Computed values

1. OH adsorbate on Mo(110) precovered with ethylcyclopentadienyl at an areal density of 2.3 nm⁻², 1.75 nm² cell: RPBE//rev-vdW-DF2 (remark: the same calculation in rev-vdW-DF2 missed its lab check on clean surfaces; the clean surface's cell may differ in width) ΔE_ads relative to the clean surface (positive = weaker adsorption) 0.38 eV